Computed values

Task: estimate the TASK result for V_Ge^{0} in rhombohedral CaAuAl4Ge2 in #166 (32-atom cell).
Answer: near-Fermi-level density of states (DOS, window half-width ≈ 0.4 eV) 0.152 states/eV per atom

Q: What does r2SCAN-L give for Au_Pd in tetragonal La2PdAgSb4 in #115 (1 in 4)?
A: The near-Fermi-level density of states (DOS, window half-width ≈ 0.4 eV) is 0.497 states/eV per atom.

Task: estimate the DFT-PBEsol result for V_Zr^{0} in cubic Sc3ZrO in #221 (40-atom cell).
Answer: near-Fermi-level density of states (DOS, window half-width ≈ 0.4 eV) 1.157 states/eV per atom

Q: What does rev-vdW-DF2 give for Ni_Y^{0} in orthorhombic YNiGa in #62 (24-atom cell)?
A: The near-Fermi-level density of states (DOS, window half-width ≈ 0.4 eV) is 0.691 states/eV per atom.